Calculated properties

[MACE-MPA-0 (machine-learned potential)] LaGaN2 in P3121, -2.4% uniaxial strain along [0001]: atomic volume = 15 A^3/atom
[r²SCAN] AuNaS in Cmcm: atomic volume = 23 A^3/atom
[HSE] intermetallic Sr₂Zn₇Al in P4̄m2, tetragonal: atomic volume = 21 A^3/atom
[GGA-PBEsol] Zn₂Hg₂SSe₃ in R3m, rhombohedral: atomic volume = 25 A^3/atom